Calculated properties

Task: estimate the PBE result for the (0001) surface of ilmenite-type ZnSnO3 (R-3) (4.8 Å film).
Answer: ionization potential (IP) 6.72 eV

Q: What does HSE06@PBE give for an Al_{Ge} center in a sheet of Sb₂Ge₃O₉ (1 out of 6)?
A: The ionization potential (IP) is 7.25 eV.

Task: estimate the HSE03 result for a sheet of AlN.
Answer: ionization potential (IP) 5.97 eV

Q: What does PBE+D3(BJ) give for a rocksalt SrS(001) slab (17.9 Å slab)?
A: The ionization potential (IP) is 4.54 eV.

Task: estimate the r²SCAN result for a GeSe₂O₆(010) slab (#14) (7.0 Å slab).
Answer: ionization potential (IP) 7.78 eV

Task: estimate the HSE06@PBE result for a film with its surfaces parallel to the (110) planes of GaAs (roughly 10 Å in thickness, outermost As sites occupied by Sb).
Answer: ionization potential (IP) 4.80 eV

Task: estimate the RPBE result for a 4H-ZnS(112̄0) slab (3.8 Å slab).
Answer: ionization potential (IP) 6.24 eV
In experiments on ZnS (phase not stated), the ionisation energy is 7.6 eV.

Q: What does PBE+D3(BJ) give for a freestanding sheet of MgCd₂Cl₆ (#162) (3L)?
A: The ionization potential (IP) is 7.93 eV.

Task: estimate the WC result for a MgHgSeTe(112̄0) slab (#160) (8.9 Å slab).
Answer: ionization potential (IP) 5.51 eV

Task: estimate the PBEsol result for a CdHgZn₂S₄(112̄0) slab (#156) (5.9 Å slab).
Answer: ionization potential (IP) 6.02 eV

Task: estimate the PBE result for an InGaNAs(112̄0) slab (#160) (5.6 Å slab).
Answer: ionization potential (IP) 4.70 eV

Task: estimate the PBE result for a NiAs-type MgTe(101̄0) slab (#194) (18.3 Å slab).
Answer: ionization potential (IP) 5.65 eV

Q: What does PBEsol give for a Zn₂CdS₃(100) slab (#36) (5.9 Å slab)?
A: The ionization potential (IP) is 6.46 eV.

Task: estimate the PBE result for a Cs₂NaBr₃(112̄0) slab (#164) (7.1 Å slab).
Answer: ionization potential (IP) 5.27 eV

Task: estimate the r²SCAN result for a sheet of Sb2Se2S (remark: doubtful).
Answer: ionization potential (IP) 5.76 eV

Q: What does r²SCAN+D3(BJ) give for a freestanding sheet of Hf₂TiS₃Se₃ (#8) (layer count 1)?
A: The ionization potential (IP) is 5.96 eV.